DFT results

Calculations on FeAg3F7 (Cmmm) with AM05 (remark: doubtful: it includes the strain energy of another functional's geometry) yield a formation energy of -1.54 eV per atom.